Crystal	Case	Method	Signed vertical distance of C above the clean slab's top atoms [angstrom]	Nearest C–Rh separation [angstrom]	Bader charge on C [e]
transition state for C diffusion into the stepped Rh(211) surface	C at 1.4 at./nm², between its strongest binding sites on the surface and within 2.15 Å below it	rev-vdW-DF2	-1.06	1.82	-0.38